At the DFT-PBEsol level, the (010) surface of ZrTiSi2 (space group P21/m) (3.7 Å film) shows a density of states within about 0.2 eV of the Fermi energy of 0.734 states/eV per atom.
At the vdW-DF level, L12 Fe3Ni shows a density of states within about 0.2 eV of the Fermi energy of 1.346 states/eV per atom, a ⟨v_F⟩ of 2.555 10⁵ m/s, a near-E_F spin polarization of -1.24 % and a largest local magnetic moment (spin contribution) of 2.108 μB.
At the SCAN level, a neutral V_Cu center in theta-Al2Cu (24-atom cell) shows a density of states within about 0.4 eV of the Fermi energy of 0.353 states/eV per atom.
According to DFT-PBEsol, a neutral Se vacancy (site 2 of 3) in Mg4Se3Te (space group P3m1) (32-atom cell, from the pure elements) has a formation energy E_f of 3.94 eV.
According to SCAN, a neutral Al_Ru center in trigonal Al6Cu2Ru (space group P-3m1, trigonal) (36-atom cell, from the pure elements) (remark: doubtful: it includes the strain energy of another functional's geometry) has a formation energy E_f of 1.49 eV.
At the HSE06@PBE level, a neutral V_S center (site 2 of 2) in trigonal Cd3S2Se (space group P3m1, trigonal) (24-atom cell) shows a calculated maximum gap around the Fermi energy of 1.564 eV and a calculated HOMO-LUMO gap of 1.564 eV.
According to DFT-PBEsol, the (10-10) surface plane of trigonal CN2Zr3 (space group P-3m1, trigonal) (8.5 Å film) has an E_vac − E_F of 3.63 eV.
At the PET-OMat-S+D3(BJ) (machine-learned potential) level, the (110) surface plane of chalcopyrite zinc germanium phosphide (7.8 Å film) shows a surface energy γ of 1.03 J m-2.
According to DFT-PBE, As substituting for Te in a sheet of TiPtSe3Te (25% As) has a density of states within about 0.4 eV of the Fermi energy of 0.221 states/eV per atom.
Experimentally, HfC (Fm-3m) has a work function of 3.4 eV. At the DFT (r2SCAN) level, the (110) surface plane of rocksalt hafnium carbide (4.9 Å film) shows an E_vac − E_F of 3.66 eV.
Experiment gives Pd (fcc, Fm-3m) a mean surface energy of 2.1 J/m². At the SevenNet-0 (machine-learned potential) level, the (110) surface of Pd (space group Fm-3m) (11.0 Å film) shows a surface energy γ of 1.38 J m-2.
At the PET-OMAD-S (machine-learned potential) level, Sc4InAl3N8 (space group P2/m) shows a cell volume per atom of 10.4 Å3/atom.
At the DFT-PBEsol level, the (010) surface plane of orthorhombic tantala (Ta2O5) (space group Cmmm, orthorhombic) (19.5 Å film) shows an ionisation energy of 5.64 eV.
At the DFT-PBEsol level, a Cd_Sc center in rhombohedral ordered Sc0.5Ga0.5N (space group R-3m, rhombohedral) (1 in 7) shows a calculated maximum gap around the Fermi energy of 1.765 eV and a calculated HOMO-LUMO gap of 0.000 eV.
At the DFT (LDA) level, the (001) surface plane of tetragonal Al4Ni (space group I4/m, tetragonal) (9.7 Å film) (remark: doubtful: it includes the strain energy of another functional's geometry) shows a surface energy γ of 1.08 J m-2.
At the DFT-PBE level, cubic CoFe14Pd (space group Pm-3m, cubic) shows a density of states within about 0.4 eV of the Fermi energy of 0.796 states/eV per atom, a near-E_F spin polarization of -12.82 %, a largest local magnetic moment (spin contribution) of 2.592 μB and a mixing enthalpy with respect to Im-3m Fe7Co and Im-3m Fe7Pd of -7.234 meV per atom.